Simulation summary

| Crystal | Space group | Case | Functional | Remark | Result | lab value |
|---|---|---|---|---|---|---|
| SmMn₂Si₂ | I4/mmm | - | PBEsol | - | mean density of states in a window of roughly ±0.2 eV centred on E_F 2.048 states/eV per atom; near-E_F spin polarization 61.09 %; largest local magnetic moment (spin contribution) 5.367 Bohr magnetons | - |
| SrPdZnGe₂ | I4̄m2 | - | LDA (VWN) | - | mean density of states in a window of roughly ±0.2 eV centred on E_F 0.348 states/eV per atom | - |
| InBSb₂ | P3m1 | at 1.5 GPa | PBEsol | - | mean density of states in a window of roughly ±0.2 eV centred on E_F 0.262 states/eV per atom; mean Fermi velocity ⟨v_F⟩ 5.235 10⁵ m/s | - |
| TaVS₅ | I4mm | - | r²SCAN | - | mean density of states in a window of roughly ±0.2 eV centred on E_F 0.565 states/eV per atom | - |
| Se | Pbam | - | LDA | - | mean density of states in a window of roughly ±0.2 eV centred on E_F 0.492 states/eV per atom | - |
| CoNi3Ge2Si2 | Pm | - | LDA | - | mean density of states in a window of roughly ±0.2 eV centred on E_F 0.309 states/eV per atom | - |
| antiperovskite Cr3GaN | Pm-3m | +3% uniaxial strain along [111] | PBEsol | - | mean density of states in a window of roughly ±0.2 eV centred on E_F 1.027 states/eV per atom; elastic strain energy 7.048 meV atom⁻¹; uniaxial stress σ (positive in tension) 7.056 GPa | - |
| In₃Cu₃Sb₂ | Pmm2 | - | PBE | - | mean density of states in a window of roughly ±0.2 eV centred on E_F 0.432 states/eV per atom | - |
| B₂NAs | P3̄m1 | - | r²SCAN | - | mean density of states in a window of roughly ±0.2 eV centred on E_F 0.093 states/eV per atom | - |
| LuLaTe₆ | - | atomically thin sheet, -1.5% biaxial strain in its plane | PBE | - | mean density of states in a window of roughly ±0.2 eV centred on E_F 0.219 states/eV per atom; elastic strain energy 6.014 meV atom⁻¹; mean in-plane 2D stress (positive = tensile) -2.966 N/m | - |
| In2NP | P-6m2 | - | vdW-DF-cx | doubtful | mean density of states in a window of roughly ±0.2 eV centred on E_F 0.215 states/eV per atom | - |
| GeIn₂Te₄ | - | atomically thin sheet, +1.5% biaxial strain in its plane | WC | - | mean density of states in a window of roughly ±0.2 eV centred on E_F 0.220 states/eV per atom | - |
| Ni₃Fe | Pmmn | - | PBEsol | - | mean density of states in a window of roughly ±0.2 eV centred on E_F 0.870 states/eV per atom; near-E_F spin polarization -61.48 %; largest local magnetic moment (spin contribution) 2.711 Bohr magnetons; total-energy difference E − E_R3̄m -59.91 meV atom⁻¹ | Ni3Fe (phase not stated): ordered moment 2.97 μB (for Fe, ordered alloy, order about 0.9 assumed, neutron diffraction) |
| TiNbCN | R3m | - | PBEsol | - | mean density of states in a window of roughly ±0.2 eV centred on E_F 0.338 states/eV per atom; mean Fermi velocity ⟨v_F⟩ 6.414 10⁵ m/s | - |
| CuO | P4₂/mmc | +4.5% biaxial strain in the (100) plane | PBE+D2 | - | mean density of states in a window of roughly ±0.2 eV centred on E_F 0.565 states/eV per atom; mean Fermi velocity ⟨v_F⟩ 2.947 10⁵ m/s | - |
| TaWSi₂ | P4/mmm | - | PBEsol | - | mean density of states in a window of roughly ±0.2 eV centred on E_F 0.665 states/eV per atom; mean Fermi velocity ⟨v_F⟩ 5.692 10⁵ m/s | - |
| ZrMoSe₃Te | P3m1 | -2.4% biaxial strain in the (0001) plane, other dimensions held | LDA | - | mean density of states in a window of roughly ±0.2 eV centred on E_F 0.541 states/eV per atom | - |
| PtAu | P4/mmm | -1% biaxial strain in the (110) plane | r²SCAN+rVV10 | - | mean density of states in a window of roughly ±0.2 eV centred on E_F 0.751 states/eV per atom; mean Fermi velocity ⟨v_F⟩ 5.263 10⁵ m/s; elastic strain energy 1.298 meV atom⁻¹; mean in-plane stress (negative in compression) -1.335 GPa | - |
| CrN | P6̄m2 | +3.38% shear strain between [1-100] and [11-20] | LAK | - | mean density of states in a window of roughly ±0.2 eV centred on E_F 0.736 states/eV per atom; mean Fermi velocity ⟨v_F⟩ 3.226 10⁵ m/s; elastic strain energy 7.439 meV atom⁻¹; shear stress component 8.612 GPa | - |
| B2 CoAl | Pm-3m | - | LDA | - | mean density of states in a window of roughly ±0.2 eV centred on E_F 0.395 states/eV per atom; mean Fermi velocity ⟨v_F⟩ 3.234 10⁵ m/s; G_Hill 126.7 GPa; aggregate Young's modulus Y (VRH) 315.8 GPa | Young's modulus 300 GPa |
| Ag4AsF | R-3m | at 5 GPa | PBE+D3(BJ) | - | mean density of states in a window of roughly ±0.2 eV centred on E_F 0.173 states/eV per atom | - |
| PtMnO₄ | Cmmm | - | r²SCAN | - | mean density of states in a window of roughly ±0.2 eV centred on E_F 0.198 states/eV per atom; near-E_F spin polarization 30.63 %; largest local magnetic moment (spin contribution) 2.939 Bohr magnetons | - |
| MoReS₂Se₂ | - | atomically thin sheet, +1% biaxial strain in its plane | PBE | - | mean density of states in a window of roughly ±0.2 eV centred on E_F 0.557 states/eV per atom; elastic strain energy 1.585 meV atom⁻¹; mean in-plane 2D stress (positive = tensile) 0.910 N/m | - |
| CuSbSe₂ | R3m | - | AM05 | - | mean density of states in a window of roughly ±0.2 eV centred on E_F 0.452 states/eV per atom; mean Fermi velocity ⟨v_F⟩ 3.651 10⁵ m/s | - |
| MnTe₂ | P6₃/mmc | - | r²SCAN | - | mean density of states in a window of roughly ±0.2 eV centred on E_F 0.295 states/eV per atom; near-E_F spin polarization 86.21 %; largest local magnetic moment (spin contribution) 3.405 Bohr magnetons | MnTe2 (cubic, Pa-3): ordered moment 5 μB (for Mn, 4.2 K) |
| SbIn | C2/m | on the lattice of AgIn | SCAN | - | mean density of states in a window of roughly ±0.2 eV centred on E_F 0.451 states/eV per atom; mean Fermi velocity ⟨v_F⟩ 14.56 10⁵ m/s | - |
| CdSnSeTe | Pmm2 | - | LDA (VWN) | - | mean density of states in a window of roughly ±0.2 eV centred on E_F 0.144 states/eV per atom | - |
| ordered Zr₀.₅Ti₀.₅PdSi₂ | Pm | +1% biaxial strain in the (100) plane | SCAN | - | mean density of states in a window of roughly ±0.2 eV centred on E_F 0.272 states/eV per atom | - |
| PdPtTe₂ | Pmmm | -1.5% uniaxial strain along [001] | SCAN | - | mean density of states in a window of roughly ±0.2 eV centred on E_F 0.145 states/eV per atom | - |
| Ir₂AlSi₂ | P3̄m1 | - | PW91 | - | mean density of states in a window of roughly ±0.2 eV centred on E_F 0.214 states/eV per atom | - |
| AuBiSeTe | P3m1 | at 2 GPa | PBE | - | mean density of states in a window of roughly ±0.2 eV centred on E_F 0.240 states/eV per atom; mean Fermi velocity ⟨v_F⟩ 3.416 10⁵ m/s | - |
| face-centered cubic Au | - | - | r²SCAN | - | mean density of states in a window of roughly ±0.2 eV centred on E_F 0.271 states/eV per atom; mean Fermi velocity ⟨v_F⟩ 14.22 10⁵ m/s; G_Hill 18.79 GPa; aggregate Young's modulus Y (VRH) 54.18 GPa; single-crystal elastic constant C11 170.0 GPa; single-crystal elastic constant C12 147.7 GPa | shear modulus 28 GPa (hard), Young's modulus 82.7 GPa (fcc), C11 192.44 GPa (single crystal, 296.5 K), C12 163 GPa (fcc, 298 K) |